Calculated properties

amorphous SiO₂ with a surface OH density of 4.1 nm⁻², band of the O-H stretch of hydrogen-bonded OH bonded to Si (one mode per cell) at the reacting site after the step O-H* + O-HfCl3* → (O)2HfCl2* + HCl (earlier: HfCl4 binds at O-H and loses Cl as HCl), 1.5 nm² cell by rev-vdW-DF2 (remark: one small patch, and a learned potential made the glass; the product may have lower forms) -> average interatomic distance in the bonds that stretch 0.985 Å